Simulation summary

* CrNb2TaN2 in P4/nmm, #129, (100) surface, 7.6 Å slab: MACE-MPA-0 (machine-learned potential) surface energy 2.24 J/m²